First-principles data

According to r²SCAN+rVV10, orthorhombic InCa2 (Cmc21) (remark: doubtful: it includes the strain energy of another functional's geometry) has an E_form of -0.34 eV/atom. At the MACE-MPA-0+D3(BJ) (machine-learned potential) level, tetragonal SnZrLaKO6 (P-42c) shows an E_form of -2.87 eV/atom. At the DFT (r2SCAN) level, trigonal AlGaNSb (P3m1) shows an E_form of 0.01 eV/atom. At the SevenNet-0 (machine-learned potential) level, cubic V4SiSe8 (F-43m) shows an E_form of -0.67 eV/atom.